First-principles data

With r2SCAN, we obtain for NbV5Zn2 (P-4m2) (remark: the magnetic order is undecided) a largest atom-resolved magnetic moment of 1.31 Bohr magnetons, a μ0M of 0.00 T, an absolute DOS spin polarization at EF of 0.00 % and an energy by which FM order is favored over the best competing order of -29 meV per magnetic atom.
With r2SCAN, we obtain for Fe4CoNiPd2Al8 (I4/mmm) a largest atom-resolved magnetic moment of 2.39 Bohr magnetons, a μ0M of 0.15 T, an absolute DOS spin polarization at EF of 8 % and an energy by which FM order is favored over the best competing order of -93 meV per magnetic atom.
Calculations on CoPd2Te2 (Ibam) with r2SCAN (remark: the magnetic order is undecided) yield a largest atom-resolved magnetic moment of 0.43 Bohr magnetons, a μ0M of 0.00 T, an absolute DOS spin polarization at EF of 0.00 % and an energy by which FM order is favored over the best competing order of -1 meV per magnetic atom.
Calculations on FeScGaIrO6 (P31m) with r2SCAN yield a largest atom-resolved magnetic moment of 3.59 Bohr magnetons, a μ0M of 0.00 T and an energy by which FM order is favored over the best competing order of -271 meV per magnetic atom.
Calculations on CoAlB (C2/m) with r2SCAN yield a largest atom-resolved magnetic moment of 0.67 Bohr magnetons, a μ0M of 0.15 T, an absolute DOS spin polarization at EF of 42 % and an energy by which FM order is favored over the best competing order of 5 meV per magnetic atom.
With r2SCAN, we obtain for Cr6Pt (R-3) a largest atom-resolved magnetic moment of 2.84 Bohr magnetons, a μ0M of 0.00 T, an absolute DOS spin polarization at EF of 0.00 % and an energy by which FM order is favored over the best competing order of -373 meV per magnetic atom.
Calculations on CrTh2N3 (Immm) with PBEsol yield a largest atom-resolved magnetic moment of 1.67 Bohr magnetons, a μ0M of 0.00 T, an absolute DOS spin polarization at EF of 0.00 % and an energy by which FM order is favored over the best competing order of -159 meV per magnetic atom.
With HSE06, we obtain for Na2AgSiO4 (P4/nmm) a largest atom-resolved magnetic moment of 0.45 Bohr magnetons, a μ0M of 0.00 T and an energy by which FM order is favored over the best competing order of -42 meV per magnetic atom.
With r2SCAN, we obtain for Ti2MnFeRuCu (P4/nmm) (remark: the magnetic order is undecided) a largest atom-resolved magnetic moment of 3.65 Bohr magnetons and an energy by which FM order is favored over the best competing order of -152 meV per magnetic atom.
Calculations on tantalum monofluoride (Pm-3m) with r2SCAN yield a largest atom-resolved magnetic moment of 0.40 Bohr magnetons, a μ0M of 0.00 T, an absolute DOS spin polarization at EF of 0.00 % and an energy by which FM order is favored over the best competing order of -19 meV per magnetic atom.
With r2SCAN, we obtain for Fe3Rh4In (P4/mmm) a largest atom-resolved magnetic moment of 3.46 Bohr magnetons, a μ0M of 0.00 T, an absolute DOS spin polarization at EF of 0.00 % and an energy by which FM order is favored over the best competing order of -17 meV per magnetic atom.
Calculations on Li4Ni3Pd3Nb2O16 (P1) with r²SCAN+U yield a largest atom-resolved magnetic moment of 1.68 Bohr magnetons, a μ0M of 0.00 T and an energy by which FM order is favored over the best competing order of -1 meV per magnetic atom.
With r2SCAN, we obtain for Ni2CoS6 (Pbca) a largest atom-resolved magnetic moment of 1.27 Bohr magnetons, a μ0M of 0.00 T, an absolute DOS spin polarization at EF of 0.00 % and an energy by which FM order is favored over the best competing order of -38 meV per magnetic atom.
With r²SCAN+rVV10, we obtain for ZrO2(NO2) (Pmmn) a largest atom-resolved magnetic moment of 0.17 Bohr magnetons, a μ0M of 0.00 T and an energy by which FM order is favored over the best competing order of -2 meV per magnetic atom.
Calculations on Ni6CrO8 (Fm-3m) with r²SCAN+U (remark: the magnetic order is undecided) yield a largest atom-resolved magnetic moment of 1.73 Bohr magnetons, a μ0M of 0.16 T and an energy by which FM order is favored over the best competing order of -82 meV per magnetic atom.
With r2SCAN, we obtain for D03 FeCo3 a largest atom-resolved magnetic moment of 2.94 Bohr magnetons, a μ0M of 2.24 T, an absolute DOS spin polarization at EF of 71 % and an energy by which FM order is favored over the best competing order of 289.7 meV per magnetic atom.
Calculations on RuPoBr6 (P-1) with r²SCAN+rVV10 yield a largest atom-resolved magnetic moment of 1.16 Bohr magnetons, a μ0M of 0.00 T and an energy by which FM order is favored over the best competing order of -5 meV per magnetic atom.
With r2SCAN, we obtain for Co3ZnGa3 (Pnma) a largest atom-resolved magnetic moment of 0.96 Bohr magnetons, a μ0M of 0.00 T, an absolute DOS spin polarization at EF of 0.00 % and an energy by which FM order is favored over the best competing order of -29 meV per magnetic atom.
Calculations on Fe21Ga7O40 (P1) with r²SCAN+U yield a largest atom-resolved magnetic moment of 3.96 Bohr magnetons and an energy by which FM order is favored over the best competing order of -129 meV per magnetic atom.
Calculations on Ga2V2S5 (R3m) with r2SCAN yield a largest atom-resolved magnetic moment of 2.21 Bohr magnetons, a μ0M of 0.00 T and an energy by which FM order is favored over the best competing order of -207 meV per magnetic atom.
With r2SCAN, we obtain for Rb2TiIr3O12 (R-3m) a largest atom-resolved magnetic moment of 0.69 Bohr magnetons, a μ0M of 0.00 T and an energy by which FM order is favored over the best competing order of -10 meV per magnetic atom.
With HSE06, we obtain for Ba3Re2O9 (R-3m) a largest atom-resolved magnetic moment of 0.34 Bohr magnetons, a μ0M of 0.00 T and an energy by which FM order is favored over the best competing order of -61.8 meV per magnetic atom.
Calculations on AlTi4Mo16S32 (P-43m) with r2SCAN (remark: the magnetic order is undecided) yield a largest atom-resolved magnetic moment of 0.56 Bohr magnetons, a μ0M of 0.04 T, an absolute DOS spin polarization at EF of 100 % and an energy by which FM order is favored over the best competing order of 3 meV per magnetic atom.
With r2SCAN, we obtain for Ba3Cr2MnRu3H18 (Cc) a largest atom-resolved magnetic moment of 3.70 Bohr magnetons, a μ0M of 0.00 T and an energy by which FM order is favored over the best competing order of -26 meV per magnetic atom.